At the r2SCAN+rVV10 level, the (0001) surface of BaAgBi in P63/mmc (ending in half a plane of Ba over AgBi) shows a work function φ of 1.41 eV.

According to r2SCAN with HSE06 band edges, a calcium vacancy defect (v_Ca) in Ca2BiGaO6 in No. 14 (reservoirs: phases into which the host would decompose) has a ΔE_f(q = +4) with the Fermi energy at the VBM of -0.53 eV, a ΔE_f(q = +3) with the Fermi energy at the VBM of -0.17 eV, a ΔE_f(q = +2) with the Fermi energy at the VBM of 0.25 eV, a ΔE_f(q = +1) with the Fermi energy at the VBM of 1.96 eV, a ΔE_f(q = 0) with the Fermi energy at the VBM of 3.37 eV and a ΔE_f(q = -1) with the Fermi energy at the VBM of 4.93 eV.

At the r2SCAN+rVV10 with HSE06 band edges level, lithium replacing zinc (Li_Zn) in AgZn2InTe4 in No. 121 (at the defect's most favorable μ limit) shows a defect formation energy E^f for a mid-gap Fermi level of -0.05 eV.

According to r2SCAN meta-GGA, a pair of Sc_Ti and Ti_Sc antisite defects in Sc5TiN6 in No. 12 (charge: 0) has a formation energy of a pair of neighbouring anti-site defects of 0.04 eV.

At the r2SCAN meta-GGA level, copper dissolved at low concentration in Ti3Rh2In3 in No. 189 (remark: it replaces Rh; with a chemical potential of -1.35 eV for the replaced atom) shows a heat of solution ΔH_sol from the pure element of 0.13 eV.

According to HSE06 hybrid DFT, F on O's site next to Hf on Al's site in α-Al2O3 in R-3c has a total spin moment for q = +2 of 0 Bohr magnetons, a total spin moment for q = +1 of 1 Bohr magnetons, a total spin moment for q = 0 of 0 Bohr magnetons, a total spin moment for q = -1 of 1 Bohr magnetons and a total spin moment for q = -2 of 0 Bohr magnetons.

According to r2SCAN+rVV10, the (101) facet of AgIn2AsSe2 in No. 119 (terminated by Ag over Se) has a work function φ of 4.69 eV.

At the r2SCAN meta-GGA level, the (010) facet of diiron boride in No. 70 (terminated by Fe over Fe2B2) shows a change in distance of the outermost Fe atoms from the slab midplane on relaxation of -0.07 angstrom.